When a pair made of an Al dopant on a Ga site and a N interstitial in gallium nitride (charge -1, C1 symmetry, local vibrational mode: the 7th highest of 8, in a phonon gap) is calculated with DFT-r2SCAN, the mode kinetic energy fraction on N at 1.93 Å from the defect Al atom (lower value of 2 such neighbors) is 0.03 and the vibration angle of the defect's Al atom with respect to the c-axis is 63 °.

We ran DFT-r2SCAN on Si on Hf's site in monoclinic HfO2 (P21/c) (charge -1, C1 symmetry, local vibrational mode: the highest of 2, mainly a stretch of O-Si) and found that its normalized kinetic energy distribution (KED) weight in the mode for a neighboring O atom 1.67 Å away from the defect's Si is 0.69, its proportion of the vibrational mode's kinetic energy localised on the silicon of the defect is 0.15 and its normalized kinetic energy distribution (KED) weight in the mode for a neighboring O atom 1.70 Å away from the defect's Si is 0.06.

We ran DFT-r2SCAN on a pair made of a Sc dopant on a Si site and a H interstitial defect in 4H-silicon carbide (4H polytype, charge 0, Cs symmetry, local vibrational mode: the 3rd highest of 4, a bend or wag of H across its bond to C) (remark: may lie within the host's longitudinal optical band) and found that its proportion of the vibrational mode's kinetic energy localised on the hydrogen of the defect is 0.74 and its vibration angle of the defect's H atom with respect to the c-axis is 90 °.

We ran DFT-r2SCAN on interstitial C next to interstitial H in diamond cubic Si (Fd-3m) (charge -1, C1 symmetry, local vibrational mode: the 3rd highest of 6, a bend or wag of H across its bond to C) and found that its proportion of the vibrational mode's kinetic energy localised on the hydrogen of the defect is 0.93, its proportion of the vibrational mode's kinetic energy localised on the carbon of the defect is 0.06 and its angle of the mode eigenvector to a ⟨100⟩ axis at the defect's hydrogen atom is 13 °.

We ran DFT-r2SCAN on a pair made of a Si dopant on a Ga site and a Ga vacancy defect in IGZO (P2/m) (Ga and Zn ordered in rows, charge -2, C1 symmetry, local vibrational mode: the highest of 4, mainly a stretch of O-Si) and found that its normalized kinetic energy distribution (KED) weight in the mode for a neighboring O atom 1.61 Å away from the defect's Si is 0.52, its proportion of the vibrational mode's kinetic energy localised on the silicon of the defect is 0.41 and its normalized kinetic energy distribution (KED) weight in the mode for a neighboring O atom 1.65 Å away from the defect's Si is 0.04.

We ran DFT-r2SCAN on a pair made of a C dopant on a Si site and a C dopant on a Si site in beta-silicon nitride (P63/m) (charge -4, C1 but nearly Cs symmetry, local vibrational mode: the 2nd highest of 5 found about its light atoms) (remark: the structure may be metastable in r2SCAN; further local modes may be missing) and found that its mode kinetic energy fraction on the defect C closest to C is 0.64, its normalized kinetic energy distribution (KED) weight in the mode for a neighboring N atom 1.19 Å away from the defect's C is 0.29, its mode kinetic energy fraction on N at 1.43 Å from the defect C atom (higher value of 2 such neighbors) is 0.03, its mode kinetic energy fraction on N at 1.43 Å from the defect C atom (lower value of 2 such neighbors) is 0.03 and its angle of the motion from the c axis (for the defect's C nearest to C) is 90 degrees.

When C on O's site next to a vacancy of O in beta-Ga2O3 (C2/m) (charge +2, at a 3-fold site of O and a 4-fold site of O, C1 symmetry, local vibrational mode: the only one) is calculated with DFT-r2SCAN (remark: the structure may be metastable in r2SCAN; may lie within the host's longitudinal optical band), the proportion of the vibrational mode's kinetic energy localised on the carbon of the defect is 0.86, the kinetic energy fraction of the mode localized on a Ga neighbor at 1.95 Å from the defect C is 0.03 and the normalized kinetic energy distribution (KED) weight in the mode for a neighboring O atom 1.57 Å away from the defect's C is 0.03.

We ran DFT-r2SCAN on C on Si's site in α-quartz SiO2 (P3221) (charge 0, C2 symmetry, local vibrational mode: the highest of 6, in a phonon gap) and found that its proportion of the vibrational mode's kinetic energy localised on the carbon of the defect is 0.41, its mode KE fraction on one nearby O is 0.11, its mode kinetic energy fraction on O at 1.38 Å from the defect C atom (higher value of 2 such neighbors) is 0.08, its mode kinetic energy fraction on O at 1.38 Å from the defect C atom (lower value of 2 such neighbors) is 0.08 and its vibration angle of the defect's C atom with respect to the c-axis is 61 °.

We ran DFT-r2SCAN on a pair made of an Y dopant on a Sn site and a H interstitial defect in romarchite (tin monoxide) (charge 0, C4v symmetry, local vibrational mode: the highest of 2, mainly a stretch of Y-H) and found that its proportion of the vibrational mode's kinetic energy localised on the hydrogen of the defect is 0.99 and its vibration angle of the defect's H atom with respect to the c-axis is 0 °.

When a pair made of a F interstitial defect and a H interstitial defect in bixbyite indium oxide (Ia-3) (charge 0, C1 symmetry, local vibrational mode: the 3rd highest of 6, a bend or wag of H across its bond to O) is calculated with DFT-r2SCAN, the proportion of the vibrational mode's kinetic energy localised on the hydrogen of the defect is 0.94, the normalized kinetic energy distribution (KED) weight in the mode for a neighboring O atom 0.98 Å away from the defect's H is 0.04 and the angle of the mode eigenvector to a ⟨110⟩ axis at the defect's hydrogen atom is 15 °.

When a pair made of a C dopant on an O site and an O vacancy defect in alpha-alumina (charge 0, C1 symmetry, local vibrational mode: the highest of 2) is calculated with DFT-r2SCAN, the proportion of the vibrational mode's kinetic energy localised on the carbon of the defect is 0.82, the normalized kinetic energy distribution (KED) weight in the mode for a neighboring Al atom 1.86 Å away from the defect's C is 0.07, the normalized kinetic energy distribution (KED) weight in the mode for a neighboring Al atom 1.87 Å away from the defect's C is 0.05 and the vibration angle of the defect's C atom with respect to the c-axis is 45 °.